DFT results

Ag1 O6 Te2 (P-31m) / DFT-r2SCAN / plasma energy ħω_p 2.38 eV / rms band velocity at the Fermi level 4.37 ×10⁵ m/s / resistivity–mean free path product (ρλ) 38.3 ×10⁻¹⁶ Ω m² / minimum unscreened plasma frequency 1.02 eV / ħω_p (max) 2.82 eV / ρ × λ (best axis) 27.2 ×10⁻¹⁶ Ω m²
Mn2 N1 Zn1 (C2/m) / DFT-r2SCAN / plasma energy ħω_p 3.63 eV / rms band velocity at the Fermi level 5.54 ×10⁵ m/s / resistivity–mean free path product (ρλ) 21.9 ×10⁻¹⁶ Ω m² / minimum unscreened plasma frequency 2.30 eV / ħω_p (max) 4.33 eV / ρ × λ (best axis) 16.6 ×10⁻¹⁶ Ω m²